DFT results

| Compound | Space group | Method | Remark | Result |
|---|---|---|---|---|
| monoclinic Hf₂ZrTaSe₈ | P2/m, #10 | r2SCAN+D3(BJ) | doubtful | density of states within about 0.4 eV of the Fermi level 0.241 states/eV per atom |
| tetragonal CoNiAl₂ | P4/mmm, #123 | DFT (PBE) | - | density of states within about 0.2 eV of the Fermi level 0.467 states/eV per atom; mean Fermi velocity 4.880 10⁵ m/s; spin polarisation near the Fermi level 19.85 %; largest spin moment on one atom 0.536 μB |